First-principles data

oxidative attack of aqueous HO2⁻ on the Si–Ge bond of the SiH2(GeH3)–GeH3 cluster model of SiGe, with 2 extra water molecules treated explicitly, 1 mol L⁻¹ etchant, oxidation via a multistep mechanism by ωB97M-V/C-PCM//B3LYP-D4 (remark: this method missed its lab check; the change with temperature is unreliable; ωB97M-V's barriers for Ge and SiGe are far above those from measured etch rates) => log10 of the per-bond transition state theory rate in s⁻¹ at 80 °C in 1 M etchant 5.4
exchange reaction SiHF3(g) + BH3(g) → SiH2F2(g) + BH2F(g) by CCSD(T)//ωB97X-D3(BJ) (remark: not checked against measurements) => heat of reaction ΔH at 298 K 14.5 kJ mol⁻¹
Mg at the coincidence interface of Cu(111) with C-terminated 3C-SiC(-1-1-1), one solute atom per 0.72 nm², matched at 13:9 surface cells, rotated by 13.9°, SiC strained by -1.4% and -1.4% by DFT (r2SCAN) (remark: not checked against measurements; an idealized interface, with no sites tried inside the SiC) => solute binding energy at the most stable site relative to a substitutional site in bulk Cu, negative if bound -1.05 eV
luzonite Ga3AlAs4 (space group P-43m), Pt on Al's site, an ordered alloy, in the growth that favours it most, with chemical potentials relative to the elements of -1.24 eV for Pt and -0.98 eV for Al by r²SCAN with HSE06 band edges (remark: the defect may not keep this charge in a larger cell; not checked against measurements) => E_f(q = +3, EF = E_VBM) 2.63 eV
Ni3Si (space group Pm-3m), Ni-site vanadium by PBEsol on r²SCAN geometries (remark: not checked against measurements) => dissolution energy of V with elemental bulk V and Ni as reference states 0.68 eV
surface-hydroxylated bixbyite-structured In2O3(111) bearing 3.4 bridge-bonded OH per nm², N atom (in C6H18N3Ti; bonded to 2 C and Ti, and to In of the surface; one of 2 alike) of the adsorbed product of the step O-H* + Ti(NMe2)4 → O-Ti(NMe2)3* + HNMe2, θ = 0.56 nm⁻² by PBEsol ΔSCF on r²SCAN+rVV10 geometries (remark: its lab check passed, but had no case like this; the product may have lower forms) => N 1s binding energy (referenced to the vacuum level of the adsorbate-free surface, calibrated to one measured line) 402.53 eV
ferromagnetic Ni(100) with one Ni atom at a depth of 3.4 Å replaced by Si by r²SCAN+rVV10 on rescaled rev-vdW-DF2 geometries (remark: the same calculation in rev-vdW-DF2 missed its lab check on pure metals) => substitution energy ΔE_sub (Si source: solid Si, Ni sink: bulk ferromagnetic Ni) -1.49 eV, ΔE_seg (this site minus the equivalent site at 5.2 Å depth) 0.07 eV
zinc-blende GaAs, defect pair of As-site Si and antisite Ga on the As sublattice, charge -1, Cs symmetry, local vibrational mode: the 2nd highest of 3 by DFT (r2SCAN) (remark: the structure may be metastable in r2SCAN; a nearby empty level may soften the modes too much) => harmonic frequency 374 cm^-1, harmonic vibrational frequency (64-site supercell, single k-point) 378 cm^-1, ω_harm (defect ²⁸Si → ³⁰Si) 364 cm^-1
step SiH2I2* → SiHI2* + H* on Cl-precovered CsCl-type RuSi(110) (Ru/Si termination, 7.2 Cl nm⁻²), slab cell with a surface area of 0.97 nm² by harmonic transition-state theory on rev-vdW-DF2 (remark: this method missed its lab check on clean surfaces' barriers; the surface itself rearranges; the layer rearranges into a higher form than its reference, and a lower one may exist; any barrier to entering the layer is left out) => base-10 logarithm of the reaction probability per incident gas molecule at 300 °C, if not blocked by the layer -5.5
the aqueous oxidation of the Si-H bond of Si(OH)3-H by peracetic acid with HF, 3 further explicit waters, etchant at 1 mol/L, its parts already together, multistep oxidation by LC-ωPBE-D3(BJ)/SMD//B3LYP-D4 (remark: this method missed its lab check; the change with temperature is unreliable) => lg(k/s⁻¹) per bond from Eyring theory at 80 °C and c(preassociated etchant) = 1 mol/L -6.4
reaction NiCp(NO)* → Ni(NO)* + (Cp)* on Ni/Si-terminated NiSi(111) precovered with 2.6 N(CH3)2 per nm², slab cell with a surface area of 1.16 nm² by harmonic transition-state theory on RPBE//rev-vdW-DF2 (remark: the layer rearranges into a higher form than its reference, and a lower one may exist; the path may rise further; only an estimate, as no saddle converged; may be too fast, as any rise to the separated fragments isn't counted) => base-10 logarithm of the reaction probability per incident gas molecule at 300 °C, if not blocked by the layer -21.5
S-covered Ru(10-10) at a coverage of 8.7 S atoms/nm², starting from the clean surface, 0.92 nm² slab cell by r²SCAN+rVV10 (remark: r2SCAN+rVV10's magnetism here may be an artefact) => mean atoms-in-molecules (AIM) charge by Bader partitioning for added S with Ru coordination number 3 -0.41 e, ⟨d(S–Ru)⟩ for added S bonded to 3 Ru 2.312 Å
SiH2Cl2 adsorbed on AlN(10-10), with one OH on each top Al and one H on each top N, coverage 1.08 per nm², intact by r²SCAN+rVV10 (remark: the surface is metastable, as it has a lower form) => surface preparation energy (distortion to the adsorption geometry) 1.03 eV, deformation energy of the adsorbate 2.54 eV, E_int between the deformed adsorbate and surface -4.19 eV, nonlocal dispersion contribution to the adsorption energy -0.36 eV, ΔZPE_ads 0.04 eV, highest-frequency harmonic mode of the adsorbate 2313 cm^-1
gaseous Si(NH2)2, name: diamidosilicon by G0W0@ωB97X-D3(BJ)//ωB97X-D3(BJ) (remark: not checked against measurements) => binding energy of occupied level 8, counted from the highest, with levels of like energy grouped 26.5 eV, binding energy of occupied level 9, counted from the highest, with levels of like energy grouped 27.1 eV
Cl at an interstitial site in low-density amorphous InGaZnO4, ρ = 4.75 g cm⁻³, where at charge -1 it settles as chloride, Cl forming 2.31 Å and 2.41 Å bonds to Zn, Fermi level at the bottom of the conduction band, ½Cl2 as the reference state by DD-PBE0 (remark: a learned potential made the glass; not checked against measurements; one site in one model) => E_form, charge state -1 -2.78 eV
gas-phase protolysis Mo(CH2CHCH2)Cp(CO)2 + CH3OH → Mo(CH2CHCH2)(CH3O)(CO)2 + CpH by ωB97X-D3(BJ) => entropy of reaction at 298 K and 1 bar 32.5 J/(mol K)